V8MoGe (P2/m), (100) slab | DFT-r2SCAN | surface energy γ 2.35 J/m^2
Cs12BaI14 (R-3), (11-20) slab | DFT-r2SCAN | surface energy γ 0.13 J/m^2